| Crystal | Case | Method | Remark | Average bond length for the stretching mode [Å] |
|---|---|---|---|---|
| bare silicon (001) surface with a 2×1 reconstruction | band of the Sb-H stretch of SbH2 bonded to Si (the lower in wavenumber of 2 such; one mode per cell) at the reacting site after the step SbH3(g) → SbH2* + H* (at the two atoms of one dimer (bare Si and bare Si)), cell covering 2.4 square nanometres | rev-vdW-DF2 | the product may have lower forms | 1.751 |
| α-cristobalite SiO2(101) slab bearing 4.9 single silanols (≡Si-OH) per square nanometer of surface | band of the Si-O stretch of OH bonded to Si (mixed with the bend of OH bonded to Si; motion of the slab's own bonds; the lower in wavenumber of 2 such; 7 modes per cell), cell covering 1.6 square nanometres | rev-vdW-DF2 | - | 1.644 |